First-principles data

GaN, nickel dopant on a gallium site by DFT-HSE06 => luminescence band width at 300 K for capture of a hole by the defect with charge -1 0.47 eV
Ca₄Hf₄O₁₁ (Pm, monoclinic), (010)-oriented surface, terminated by 2 O over 2 Hf, 2 O and Ca₂O₂, from the bulk band edges by DFT-r2SCAN => EA 1.57 eV
C15 ZrZn₂, (100)-oriented surface, terminated by half a layer of Zr over 2 Zn by DFT-r2SCAN => outward displacement of the outermost Zr atoms relative to the slab centre -0.25 Å
YSc3Se6 (P21/m), Zr on Sc's site, site 2e at 0.71 0.25 0.98 by DD-RSH-CAM => trap level E_t − E_v (+/0) 1.29 eV, trap depth E_c − E_t (+/0) 0.03 eV
AgGa2AsSe2 (I-4m2), Si on Ga's site by DD-RSH-CAM => trap level E_t − E_v (+/0) 1.17 eV, trap depth E_c − E_t (+/0) 0.01 eV
α-quartz GeO₂, vacancy–fluorine complex (V_{Ge}–F_{O}) by DFT-HSE06 (remark: F_O–v_Ge(+1) can rearrange into a lower defect; F_O–v_Ge can rearrange into a lower defect; v_Ge can rearrange into a lower defect) => binding energy E_b ((F_{O}-V_{Ge})⁺ formed from F_{O}⁺ + V_{Ge}⁰, positive means attraction) 2.41 eV
MgGeS₃ (C2/m, monoclinic) by r2SCAN+rVV10 => interlayer distance in the bulk crystal 9.90 Å, distance of closest approach between atoms of different layers 3.63 Å
LaAlH6 (R-3m), (01-12) surface, ending in H over 2 H, from the bulk band edges by DFT-r2SCAN => EA 3.21 eV